HSE06 on r²SCAN geometries gives a Zn atom (bonded to 5 O; 2.56 Å from the defect) at interstitial H (charge +1; as a hydroxyl; nearest metals Zn at 2.3 Å, In at 2.5 Å, Zn at 2.6 Å, Ga at 2.6 Å and Zn at 2.8 Å) in amorphous InGaZnO4 (remark: such values missed their lab check; a learned potential made the glass) a ⁶⁷Zn quadrupole coupling C_Q (eQV_zz/h) of -13.2 MHz.